Simulation summary

Compound; Space group; Case; Theory; Result
CsNaSe; P-6m2; -; AM05; electron effective mass 0.26 m0
PbBiVO5; P-1; -1.5% uniaxial strain along [001]; PBEsol; "frequency of the lowest Γ-point optical mode (negative values denote imaginary frequencies) 45.78 cm^-1; mean clamped-ion dielectric constant 5.362; n_∞ (orientational average) 2.316"